First-principles data

compound; system; theory; remark; result
pristine Au(111); ordered monolayer of the thiol C6HF5S (R-SH → RS* + ½ H2, R = pentafluorophenyl), surface density 3.92 molecules per nm², 2 in each cell; BEEF-vdW on rev-vdW-DF2 geometries; "not checked against measurements; without the metal adatoms that real thiolates bind; without the herringbone reconstruction"; average reaction energy per adsorbate (uncoated surface and gas as reference, negative = favourable) -0.13 eV
pristine Ru(0001); ordered monolayer of the phosphonic acid C8H19O3P (R-PO(OH)2 → RPO3* + H2, R = octyl), surface density 4.54 molecules per nm², 2 in each cell; r²SCAN+rVV10 on rev-vdW-DF2 geometries; not checked against measurements; "average reaction energy per adsorbate (uncoated surface and gas as reference, negative = favourable) -2.75 eV; work function of the surface without the monolayer 5.16 eV"
bare α-Al2O3(0001); ordered monolayer of the alcohol C4H10O (R-OH → RO* + H*, R = butyl, H* on a surface anion), 2.56 molecules per nm², 1 per cell; optB88-vdW on rev-vdW-DF2 geometries; not checked against measurements; average reaction energy per adsorbate (uncoated surface and gas as reference, negative = favourable) -2.39 eV
unmodified HfO2(-111) in the monoclinic phase; ordered monolayer of the sulfonic acid C8H18O3S (R-SO3H → RSO3* + H*, R = octyl, H* on a surface anion), surface density 4.58 molecules per nm², 2 in each cell; rev-vdW-DF2; not checked against measurements; "average reaction energy per adsorbate (uncoated surface and gas as reference, negative = favourable) -2.86 eV; area-normalised energy of reaction between the uncoated substrate and the vapour (negative when exothermic) -13.1 eV/nm²"
unmodified ZrO2(-111) in the monoclinic phase; ordered monolayer of the thiol C8H18S (R-SH → RS* + H*, R = octyl, H* on a surface anion), surface density 4.51 molecules per nm², 2 in each cell; BEEF-vdW on rev-vdW-DF2 geometries; "not checked against measurements; protons moved, so the layer isn't quite the equation's product"; average reaction energy per adsorbate (uncoated surface and gas as reference, negative = favourable) -1.07 eV
pristine Cu(111); ordered monolayer of the amine C8H19N (R-NH2 → RNH2*, R = octyl), surface density 3.64 molecules per nm², 1 in each cell; r²SCAN+rVV10 on rev-vdW-DF2 geometries; not checked against measurements; "average reaction energy per adsorbate (uncoated surface and gas as reference, negative = favourable) -1.40 eV; work function of the surface without the monolayer 4.95 eV"
pristine W(110); ordered monolayer of the carboxylic acid C7H6O2 (R-COOH → RCOO* + ½ H2, R = phenyl), surface density 3.54 molecules per nm², 1 in each cell; optB88-vdW on rev-vdW-DF2 geometries; "not checked against measurements; a carboxylate has bent over, and binds through its carbon too"; average reaction energy per adsorbate (uncoated surface and gas as reference, negative = favourable) -2.69 eV
bare Pt(111); ordered monolayer of the thiol C12H26S (R-SH → RS* + ½ H2, R = dodecyl), 4.28 molecules per nm², 2 per cell; rev-vdW-DF2; not checked against measurements; "average reaction energy per adsorbate (uncoated surface and gas as reference, negative = favourable) -2.50 eV; area-normalised energy of reaction between the uncoated substrate and the vapour (negative when exothermic) -10.7 eV/nm²; work function of the surface without the monolayer 5.99 eV"